Calculated properties

Crystal	Space group	Method	Result
WMo11	Immm, orthorhombic	DFT-r2SCAN	unscreened intraband plasma energy 7.81 eV; smallest eigenvalue of the unscreened plasma frequency tensor 7.68 eV; lowest bulk plasmon energy 11.11 eV; solar absorptivity of the opaque material 34 %; daylight transmittance of a 10 nm film 13 %; width of the hyperbolic frequency range 0.00 eV
Zn2GaSn	I-42d, tetragonal	DFT-r2SCAN	unscreened intraband plasma energy 6.39 eV; smallest eigenvalue of the unscreened plasma frequency tensor 3.00 eV; lowest bulk plasmon energy 13.14 eV; solar absorptivity of the opaque material 28 %; daylight transmittance of a 10 nm film 10 %; width of the hyperbolic frequency range 0.47 eV
Nb4Ge2CN	P-3m1, trigonal	DFT-r2SCAN	unscreened intraband plasma energy 4.68 eV; smallest eigenvalue of the unscreened plasma frequency tensor 4.54 eV; lowest bulk plasmon energy 20.64 eV; plasmonic quality factor −ε_1/ε_2 at 633 nm 0.23; solar absorptivity of the opaque material 40 %; daylight transmittance of a 10 nm film 22 %
TlAg5Te4	Immm	r2SCAN+rVV10	unscreened intraband plasma energy 2.81 eV; smallest eigenvalue of the unscreened plasma frequency tensor 1.62 eV; lowest bulk plasmon energy 12.68 eV; solar absorptivity of the opaque material 60 %; daylight transmittance of a 10 nm film 55 %; width of the hyperbolic frequency range 0.00 eV
Mg5Cu4	C2/m, monoclinic	DFT-r2SCAN	unscreened intraband plasma energy 7.08 eV; smallest eigenvalue of the unscreened plasma frequency tensor 6.73 eV; lowest bulk plasmon energy 12.34 eV; plasmonic quality factor −ε_1/ε_2 at 633 nm 0.67; solar absorptivity of the opaque material 23 %; daylight transmittance of a 10 nm film 19 %
ScFe2Si2	I4/mmm, tetragonal	DFT-r2SCAN	unscreened intraband plasma energy 4.16 eV; smallest eigenvalue of the unscreened plasma frequency tensor 3.65 eV; lowest bulk plasmon energy 18.33 eV; solar absorptivity of the opaque material 45 %; daylight transmittance of a 10 nm film 30 %; width of the hyperbolic frequency range 0.00 eV
VRuRhPt	Pmmm, orthorhombic	DFT-r2SCAN	unscreened intraband plasma energy 5.49 eV; smallest eigenvalue of the unscreened plasma frequency tensor 5.05 eV; lowest bulk plasmon energy 12.11 eV; plasmonic quality factor −ε_1/ε_2 at 633 nm 0.09; solar absorptivity of the opaque material 28 %; daylight transmittance of a 10 nm film 6 %
YRhBi	P-62m, hexagonal	DFT-r2SCAN	unscreened intraband plasma energy 2.29 eV; smallest eigenvalue of the unscreened plasma frequency tensor 1.95 eV; lowest bulk plasmon energy 14.22 eV; solar absorptivity of the opaque material 51 %; daylight transmittance of a 10 nm film 30 %; width of the hyperbolic frequency range 0.00 eV
Pd2AgSi4	R-3m, rhombohedral	DFT-r2SCAN	unscreened intraband plasma energy 5.58 eV; smallest eigenvalue of the unscreened plasma frequency tensor 3.70 eV; lowest bulk plasmon energy 17.27 eV; plasmonic quality factor −ε_1/ε_2 at 633 nm 0.34; solar absorptivity of the opaque material 39 %; daylight transmittance of a 10 nm film 30 %
Mg2Ag2Zn15	R-3m	DFT-r2SCAN	unscreened intraband plasma energy 5.74 eV; smallest eigenvalue of the unscreened plasma frequency tensor 5.65 eV; lowest bulk plasmon energy 11.26 eV; plasmonic quality factor −ε_1/ε_2 at 633 nm 0.50; solar absorptivity of the opaque material 22 %; daylight transmittance of a 10 nm film 11 %
Y2TiPt3Ga4	P-4m2	DFT-r2SCAN	unscreened intraband plasma energy 4.19 eV; smallest eigenvalue of the unscreened plasma frequency tensor 3.10 eV; lowest bulk plasmon energy 14.67 eV; plasmonic quality factor −ε_1/ε_2 at 633 nm 0.29; solar absorptivity of the opaque material 40 %; daylight transmittance of a 10 nm film 31 %
Ca2Pt3Zn	R-3m, rhombohedral	DFT-r2SCAN	unscreened intraband plasma energy 3.97 eV; smallest eigenvalue of the unscreened plasma frequency tensor 3.62 eV; lowest bulk plasmon energy 9.35 eV; plasmonic quality factor −ε_1/ε_2 at 633 nm 0.01; solar absorptivity of the opaque material 40 %; daylight transmittance of a 10 nm film 26 %
La7Ru2Ge2	Imm2, orthorhombic	DFT-r2SCAN	unscreened intraband plasma energy 1.60 eV; smallest eigenvalue of the unscreened plasma frequency tensor 1.00 eV; lowest bulk plasmon energy 11.19 eV; solar absorptivity of the opaque material 44 %; daylight transmittance of a 10 nm film 19 %; width of the hyperbolic frequency range 0.00 eV
CaPd4Ag2	I4/mmm, tetragonal	DFT-r2SCAN	unscreened intraband plasma energy 4.18 eV; smallest eigenvalue of the unscreened plasma frequency tensor 3.87 eV; lowest bulk plasmon energy 7.41 eV; plasmonic quality factor −ε_1/ε_2 at 633 nm 0.06; solar absorptivity of the opaque material 43 %; daylight transmittance of a 10 nm film 33 %
Ti2SbN	P63/mmc	DFT-r2SCAN	unscreened intraband plasma energy 4.68 eV; smallest eigenvalue of the unscreened plasma frequency tensor 4.42 eV; lowest bulk plasmon energy 16.41 eV; plasmonic quality factor −ε_1/ε_2 at 633 nm 0.21; solar absorptivity of the opaque material 40 %; daylight transmittance of a 10 nm film 27 %
Fe4CoSi	P4/mmm, tetragonal	DFT-r2SCAN	unscreened intraband plasma energy 3.53 eV; smallest eigenvalue of the unscreened plasma frequency tensor 0.98 eV; lowest bulk plasmon energy 18.53 eV; plasmonic quality factor −ε_1/ε_2 at 633 nm 0.01; solar absorptivity of the opaque material 40 %; daylight transmittance of a 10 nm film 18 %